According to r²SCAN+rVV10, a near-interface Si dangling bond backed by three C, SiO$_2$ on the polar faces of 4H-SiC, model 3 (0.6 Å into the 4H-SiC from interface 1, the Si face, (0001), of 4H-SiC against SiO2, total charge 0, reaction: Si• + HF → Si-F + H) (remark: one path at one site in one model; not checked against measurements) has an energy of the separated products relative to the separated reactants of -0.73 eV. At the DFT-r2SCAN level, a Si dangling bond backed by two Si and one Ge near the interface of the HfO$_2$/SiO$_2$ stack on Si$_{0.75}$Ge$_{0.25}$(001) strained to Si (0.4 Å into the Si0.75Ge0.25 from interface 1, the upper (001) face of Si0.75Ge0.25 against SiO2, total charge 0, reaction: Si• + HCl → Si-Cl + H) (remark: one path at one site in one model; an end point may not be fully relaxed; not checked against measurements) shows an energy of the separated products relative to the separated reactants of 0.45 eV. According to HISS, a Ge dangling bond (backed by two Ge and one Si) near the interface of SiO2 on relaxed Si0.25Ge0.75(001) (0.5 Å into the Si0.25Ge0.75 from interface 2, total charge 0, reaction: Ge• + HF → Ge-F + H) (remark: one path at one site in one model; not checked against measurements) has an energy of the separated products relative to the separated reactants of 1.06 eV. At the LC-ωPBE level, a Si dangling bond (backed by three Si, a centre of the Pb family) near the interface of Si$_{0.75}$Ge$_{0.25}$(110)/SiO$_2$ interface with Si$_{0.75}$Ge$_{0.25}$ pseudomorphically strained to Si (0.7 Å into the Si0.75Ge0.25 from interface 2, total charge 0, reaction: Si• + HF → Si-F + H) (remark: one path at one site in one model; not checked against measurements) shows an energy of the separated products relative to the separated reactants of 0.44 eV. According to DFT-HSE06, As_2O≡Ga• near Al$_2$O$_3$ on cation-terminated In$_{0.5}$Ga$_{0.5}$As(001) (0.5 Å into the In0.5Ga0.5As from interface 1, the upper cation-terminated (001) face of In0.5Ga0.5As against Al2O3, total charge 0, reaction: Ga• + HF → Ga-F + H) (remark: one path at one site in one model; an end point may not be fully relaxed; not checked against measurements) has an energy of the separated products relative to the separated reactants of 0.71 eV. At the DFT-HSE06 level, DB_In (back bonds to 2 As + 1 O) near the HfO$_2$/InAs interface on the In-terminated (001) face of InAs (0.3 Å into the InAs from interface 1, the upper cation-terminated (001) face of InAs against HfO2, total charge 0, reaction: In• + HCl → In-Cl + H) (remark: one path at one site in one model; an end point may not be fully relaxed; not checked against measurements) shows an energy of the separated products relative to the separated reactants of 1.22 eV. At the LC-ωPBE level, a Si dangling bond (backed by one Ge, one O and one Si) near the interface of HfO2/SiO2 on Si0.5Ge0.5(001) strained to Si (0.4 Å into the Si0.5Ge0.5 from interface 4, the lower (001) face of Si0.5Ge0.5 against SiO2, total charge 0, reaction: Si• + HF → Si-F + H) (remark: one path at one site in one model; not checked against measurements) shows an energy of the separated products relative to the separated reactants of -0.46 eV. At the DFT-HSE06 level, Ge dangling bond with two Ge and one O back bonds near the Ge(001)/SiO$_2$ interface (0.6 Å into the Ge from interface 1, total charge 0, reaction: Ge• + HCl → Ge-Cl + H) (remark: one path at one site in one model; an end point may not be fully relaxed; may include a change elsewhere in the stack; not checked against measurements) shows an energy of the separated products relative to the separated reactants of 1.85 eV.